Calculated properties

ZrTaP (No. 189) | AM05 | volume 16 Å³/atom